DFT results

With MEAM (force field), we obtain for a (11-20)-oriented rhombohedral Pt3Co surface (#166) (13.6 Å thick layer) a specific surface energy of 2.21 J/m².
With PBEsol, we obtain for rhombohedral LuLiSe2 (#166) a K0 of 47 GPa.
With r2SCAN, we obtain for Mg substituting for Nb in rock-salt NbC (Fm-3m) (1 in 16) a DOS near EF (about ±0.4 eV) of 0.348 states/eV per atom.
With MACE-MPA-0 (machine-learned potential), we obtain for tetragonal CaSrGe (#129) a K0 of 38 GPa.
With HSE06, we obtain for hexagonal Al2Pd4TiHf (#187) (remark: doubtful: it includes the strain energy of another functional's geometry) a formation enthalpy of -0.89 eV/atom.
With PBEsol, we obtain for a neutral vacant Ga site (Va(Ga)) (site 1 of 2) in monoclinic Al3Ga4As7 (#5) (56-atom cell, chemical potentials of the pure elements) (remark: doubtful) an energy of formation of 3.46 eV.
With r2SCAN, we obtain for cubic Ca2SiGeO6 (#225) a Hill shear modulus of 151.2 GPa, a Young's modulus E in the Hill approximation of 370.3 GPa, a Poisson's ratio from the Hill-averaged bulk and shear moduli of 0.225, a longitudinal wave velocity of the polycrystalline aggregate of 9.493 km s⁻¹, an aggregate shear-wave velocity VS of 5.656 km s⁻¹ and a θD^el of 873.2 K.
With PBEsol+DMFT, we obtain for monoclinic CrCu2Na2Te4 (#12) a maximum long-time d-shell magnetic moment in the paramagnetic phase of 3.491 μB and a max. d-shell μ_inst of 3.688 μB.